First-principles data

ωB97M-V/C-PCM//B3LYP-D4 gives the reaction in water in which the HO2⁻ anion oxidizes the Si–H bond of SiHF2-H (with 3 extra water molecules treated explicitly, 1 mol L⁻¹ etchant, oxidation via a multistep mechanism) (remark: this method missed its lab check; probably too high, as this functional overestimates saddles with a long O-O bond) a Gibbs energy of the fifth transition state relative to the separated reactants (H-O forms, Si-H breaks, O-O breaks and H transfer, 25 °C) of 22.2 kJ/mol.

a collision-limit estimate on ωB97M(2)//PBE0-D3(BJ) predicts that the gas-phase reaction Hf(OMe)4(OH2) → Hf(OMe)4 + H2O (remark: not checked against measurements) has an upper-bound log10 k(p→∞) at 200 °C, with k in s⁻¹ of 11.9 and an upper-bound log10 k(p→∞) at 300 °C, with k in s⁻¹ of 12.7.

r²SCAN predicts that an O atom (bonded to 2 In and 1 Ga; 3.21 Å from the defect) at interstitial H (charge -1; as a hydroxyl; nearest metals In at 2.6 Å, Ga at 2.6 Å, In at 2.6 Å, Ga at 2.9 Å and Ga at 3.3 Å) in amorphous InGaZnO_x (In/Ga/Zn molar ratio 1/2/1) (remark: not checked against measurements; a learned potential made the glass; metals trap two of the electrons, and in HSE06 such forms are almost never as stable as charge +1; includes a lasting rearrangement of the glass; without the cell's charged background, about 0.2 eV higher per unit of positive charge; with the core hole its sign may differ) has an initial-state O 1s core-level binding energy shift relative to the O average in the defect-free film of -0.17 eV and an initial-state O 1s core-level shift (CLS) from the same atom's binding energy in the pristine structure of -0.15 eV.

r²SCAN+rVV10//rev-vdW-DF2 predicts that MoN(CO)2* dissociation into MoN(CO)* and CO* on Mo(110) (remark: the same calculation in rev-vdW-DF2 missed its lab check) has an activation energy (Ea) relative to the adsorbed reactant state of 0.34 eV.

PBEsol gives Mn on Ni's site in NiAl (Pm-3m) (remark: it's magnetic in only some functionals) a μ_Mn of the defect atom (local, > 0 if aligned with the cell moment) of 1.55 μB.

BEEF-vdW on rescaled rev-vdW-DF2 geometries predicts that the Rh(110) slab with a single Al-for-Rh substitution at 4.0 Å depth (remark: the same calculation in rev-vdW-DF2 missed its lab check on pure metals) has an Al-for-Rh substitution energy vs. solid aluminum and rhodium of -1.97 eV.

PBEsol on r²SCAN+rVV10 geometries predicts that (Al_Zr, V_O) defect pair at the 180° domain wall parallel to (010) in the polar orthorhombic Pca2₁ phase of ZrO2 (tetragonal distortion in phase across the boundary, polar layers not offset, net charge +1, pair at nonpolar parent coordinates (0, 0, 0) and (-0.25, -0.25, 0.25), O site of coordination number 3, 54 Å² of boundary per pair) (remark: not checked against measurements; uncorrected for its images' field, which can attract the wall) has a magnitude of the defect energy difference between the two domains of 0.101 eV.

r²SCAN predicts that Zr on Si's site in GeSi3 (P-4m2) (an ordered alloy, on the 2g site with 2 Si + 2 Ge neighbours at a mean 2.38 Å) has a nearest-neighbor Zr-Si distance (charge state 0) of 2.54 Å and a Δr(Zr) from the lattice site, q = 0 of 0.93 Å.